First-principles data

Within optB88-vdW//rev-vdW-DF2, the reaction Co(tmeda)(C2H5)Cl* → Co(tmeda)Cl* + C2H5* on Co(0001) (tmeda: tetramethylethylenediamine) (remark: the same calculation in rev-vdW-DF2 missed its lab check; the path may rise further; the barrier may be far too high, as the path may not begin at the reactant's lowest pose; only an estimate, as no saddle converged) is found to have an activation barrier from the adsorbed reactant of 0.91 eV.

Within r2SCAN+rVV10//rev-vdW-DF2, the reaction AlH(dmap)* → AlH* + dmap* on Al/Cu-terminated η2-CuAl(001) (axes b < c < a) (dmap: 1-dimethylamino-2-propoxide) (remark: the same calculation in rev-vdW-DF2 missed its lab check) is found to have an activation barrier from the adsorbed reactant of 1.49 eV.

Ta(CH3OH)(CH3O)4N* → Ta(CH3O)4N* + CH3OH* on the N-terminated ε-TaN(10-11) surface was studied in r2SCAN+rVV10//rev-vdW-DF2 (remark: the same calculation in rev-vdW-DF2 missed its lab check; the barrier may be far too high, as the path may not begin at the reactant's lowest pose), where its activation barrier from the adsorbed reactant equals 0.49 eV.

the elementary step SiHOC(CH3)(CHC(CH3)(O))(ads) → acac(ads) + SiH(ads) on the Ru(10-11) surface (acac: acetylacetonate) was studied in rev-vdW-DF2 (remark: this method missed its lab check), where its activation barrier from the adsorbed reactant equals 0.46 eV.

Within optB88-vdW//rev-vdW-DF2, CH2CHCHC* → CHCHCHC* + H* on Al/Ru-terminated RuAl(110) (remark: the same calculation in rev-vdW-DF2 missed its lab check) is found to have an activation barrier from the adsorbed reactant of 0.34 eV.

Within r2SCAN+rVV10//rev-vdW-DF2, the reaction Si3H8* → SiH3SiHSiH3* + H* on Si-terminated C54-TiSi2(111) precovered with 3.9 (Cp) per nm² (1.82 nm² cell) (remark: the same calculation in rev-vdW-DF2 missed its lab check on clean surfaces' barriers; it may split as it lands; the layer has a lower arrangement that the search missed; the surface itself rearranges; the layer rearranges into a higher form than its reference, and a lower one may exist; the barrier may be too low, as DFT didn't follow the whole path) is found to have an activation barrier from the adsorbed reactant of 2.19 eV.

Within rev-vdW-DF2, the reaction Ni(PF3)4* → Ni(PF3)3* + PF3* on Al/Ni-terminated NiAl(110) precovered with 21.9 Ni per nm² (1.64 nm² cell) (remark: this method missed its lab check on clean surfaces' barriers; the program warned about an electronic state; only an estimate, as no saddle converged; further bonds break past the saddle) is found to have an activation barrier from the adsorbed reactant of 0.36 eV, an energy of the transition state relative to the gas-phase reactant of -0.16 eV and an energy of the transition state less that on the clean surface, both relative to the gas of -1.00 eV.

Within optB88-vdW//rev-vdW-DF2, HCOOH* dissociation into HCO* and OH* on Ir(111) with 2.9 preadsorbed PF3 per nm² (1.03 nm² cell) (remark: the same calculation in rev-vdW-DF2 missed its lab check on clean surfaces' barriers) is found to have an activation barrier from the adsorbed reactant of 0.45 eV, a reverse activation barrier from the separately adsorbed products of 0.30 eV and an energy of the transition state less that on the clean surface, both relative to the gas of 0.00 eV.

Within rev-vdW-DF2, CH(ads) → C(ads) + H(ads) on Rh(211) covered with 5.6 C atoms nm⁻² (1.07 nm² cell) (remark: this method missed its lab check on clean surfaces' barriers; the layer rearranges into a lower form than its reference; the layer has a lower arrangement that the search missed; the surface itself rearranges; counts from the reactant's rearranged layer) is found to have an activation barrier from the adsorbed reactant of 1.22 eV and a reverse activation barrier from the separately adsorbed products of 0.85 eV.

the reaction Al(C2H5)* → Al* + C2H5* on Al/Cu-terminated θ-CuAl2(101) was studied in optB88-vdW//rev-vdW-DF2 (remark: the same calculation in rev-vdW-DF2 missed its lab check), where its activation barrier from the adsorbed reactant equals 0.77 eV.

Within RPBE//rev-vdW-DF2, the reaction SiH4* → SiH3* + H* on Co/Si-terminated CoSi(100) precovered with 1.9 (EtCp) per nm² (1.56 nm² cell) (remark: it may split as it lands; the saddle has no imaginary mode on a rigid slab; the saddle is mainly another motion than the bond's breaking) is found to have an activation barrier from the adsorbed reactant of 0.11 eV.

Within optB88-vdW//rev-vdW-DF2, MoO2F2(a) → MoOF2(a) + O(a) on the Mo(110) surface with a preadsorbed boron density of 23.2 atoms/nm² (1.12 nm² cell) (remark: the same calculation in rev-vdW-DF2 missed its lab check on clean surfaces' barriers) is found to have an activation barrier from the adsorbed reactant of 0.68 eV.

Within r2SCAN+rVV10//rev-vdW-DF2, the reaction Mo((CH3)3CN)2(N(CH3)2)2* → Mo((CH3)3CN)2(CH3NCH2)(N(CH3)2)* + H* on Si-terminated tetragonal MoSi2(112) precovered with 4.8 Cl per nm² (1.65 nm² cell) (remark: the same calculation in rev-vdW-DF2 missed its lab check on clean surfaces' barriers; the surface itself rearranges; the layer rearranges into a higher form than its reference, and a lower one may exist) is found to have an activation barrier from the adsorbed reactant of 1.73 eV.

the reaction Al(CH3)2(Cp)* → Al(CH3)2* + (Cp)* on Al-terminated Ni2Al3(10-11) was studied in rev-vdW-DF2 (remark: this method missed its lab check; an adsorbate's ring lies on the surface, and has nearly left its metal), where its activation barrier from the adsorbed reactant equals 0.08 eV.

the elementary step Al(CH3)2Cl* ⟶ Al(CH3)Cl* + CH3* on Al3Ta(110) (Al termination) precovered with 8.6 CH3O/nm² (1.4 nm² cell) was studied in RPBE//rev-vdW-DF2 (remark: an adsorbed state may be short-lived; the layer has a lower arrangement that the search missed; the surface itself rearranges; the layer rearranges into a higher form than its reference, and a lower one may exist; the reactant is unbound in this method, so this means little), where its activation barrier from the adsorbed reactant equals 2.51 eV.

Within rev-vdW-DF2, the elementary step Mo(NH)I3* → Mo(HI)NI2* on β-Mo2N(001) with Mo/N termination (remark: this method missed its lab check; the program warned about an electronic state; only an estimate, as no saddle converged) is found to have an activation barrier from the adsorbed reactant of 2.59 eV.

Within r2SCAN+rVV10//rev-vdW-DF2, the reaction HfCp2(NH)Cl* → HfCp2(NH)* + Cl* on Hf/N-terminated HfN(100) (remark: the same calculation in rev-vdW-DF2 missed its lab check) is found to have an activation barrier from the adsorbed reactant of 0.13 eV.

the surface reaction Ir(CO)* ⟶ Ir* + CO* over mixed Al–Ir-terminated IrAl (110) bearing 6.8 Al(CH3) per nm² of precoverage (1.02 nm² cell) was studied in RPBE//rev-vdW-DF2 (remark: the barrier may be too high, as the path starts above the reactants' lowest state), where its activation barrier from the adsorbed reactant equals 3.27 eV and its energy of the transition state less that on the clean surface, both relative to the gas equals 0.61 eV.

WCl5* → WCl4* + Cl* on tetragonal WSi2(112), Si-terminated, 4.8 CH3 nm⁻² precoverage (1.24 nm² cell) was studied in r2SCAN+rVV10//rev-vdW-DF2 (remark: the same calculation in rev-vdW-DF2 missed its lab check on clean surfaces' barriers; an adsorbed state may be short-lived; the surface itself rearranges; the layer rearranges into a higher form than its reference, and a lower one may exist; getting through the layer probably has a higher barrier), where its activation barrier from the adsorbed reactant equals 0.97 eV.

Cl loss from adsorbed AlCl3 to give AlCl2* and Cl* on Al/Co-terminated CoAl(110) with 14.3 atoms/nm² of predeposited Al (0.91 nm² cell) was studied in r2SCAN+rVV10//rev-vdW-DF2 (remark: the same calculation in rev-vdW-DF2 missed its lab check on clean surfaces' barriers; the slab's lower magnetic state isn't used), where its activation barrier from the adsorbed reactant equals 0.21 eV and its energy of the transition state relative to the gas-phase reactant equals -2.15 eV.

Within RPBE//rev-vdW-DF2, the reaction SiF4* → SiF3* + F* on Ru/Si-terminated CsCl-type RuSi(110) precovered with 12.3 F per nm² (0.97 nm² cell) (remark: the surface itself rearranges; the layer rearranges into a lower form than its reference; an adsorbed state may be short-lived; the layer has a lower arrangement that the search missed; counts from the reactant's rearranged layer; may include a further rebuilding of the surface; the reactant is unbound in this method, so this means little) is found to have an activation barrier from the adsorbed reactant of 2.75 eV.

Within optB88-vdW//rev-vdW-DF2, the SiH2Cl–H bond-breaking step SiH3Cl* → SiH2Cl* + H* on Ni-terminated δ-Ni2Si(100) (b < a < c) with 13.4 Si nm⁻² preadsorbed (1.05 nm² cell) (remark: the same calculation in rev-vdW-DF2 missed its lab check on clean surfaces' barriers; the surface itself rearranges) is found to have an activation barrier from the adsorbed reactant of 0.67 eV, a reverse activation barrier from the separately adsorbed products of 1.87 eV and an energy of the transition state relative to the gas-phase reactant of 0.21 eV.

the reaction H2* → 2 H* on Si-terminated IrSi(011) (axes b < a < c) precovered with 7.6 Si per nm² (1.57 nm² cell) was studied in rev-vdW-DF2 (remark: this method missed its lab check on clean surfaces' barriers), where its activation barrier from the adsorbed reactant equals 0.32 eV, its reverse activation barrier from the separately adsorbed products equals 1.23 eV and its energy of the transition state relative to the gas-phase reactant equals 0.24 eV.